Calculated properties

amorphous mixed oxide of indium, gallium and zinc in the atomic proportions 5:1:3, O atom (neighbours Zn at 2.01 Å (which has 4 O), In at 2.11 Å (5 O), In at 2.17 Å (7 O), In at 2.30 Å (6 O); 2.51 Å from the defect) at an O vacancy (charge +2; the missing O was bonded to 2 In and 1 Zn; nearest metals Zn at 2.0 Å, In at 2.4 Å, In at 2.5 Å, In at 3.4 Å and In at 3.5 Å), 1 eV broadening, energies calibrated against the measured ZnO peak
functional: LAK with a full core hole on r2SCAN geometries
remark: not checked against measurements; a learned potential made the glass
cross section at the 1st of 3 maxima in the O K-edge NEXAFS spectrum: 1.20 Mb
O K-edge XAS peak cross-section (peak 2 of 3): 0.67 Mb
σ_peak (O K-edge XAS, peak 3 of 3): 0.34 Mb

reaction N2* → 2 N* on Si-terminated C49-TiSi2(021) (axes a < c < b)
functional: rev-vdW-DF2
remark: not checked against measurements
ΔE_rxn (species adsorbed separately): -2.30 eV

GeI4 adsorbed on α-cristobalite SiO2(101) with 4.9 single silanols per nm², coverage 0.61 per nm², intact
functional: r2SCAN+rVV10
sum of the net atomic Bader charges over the adsorbate: 0.09 e
ΔE_vac on adsorption: -0.27 eV

CoCl2(10-14), reaction Co* + 2 Cl* + TMEDA(g) → Co vacancy + CoCl2(TMEDA)(g) (TMEDA = tetramethylethylenediamine) at a top Co atom (originally bonded to 5 Cl), 1.49 nm² cell
functional: rev-vdW-DF2//r2SCAN+rVV10
remark: not checked against measurements
overall energy of reaction per atom etched: 0.03 eV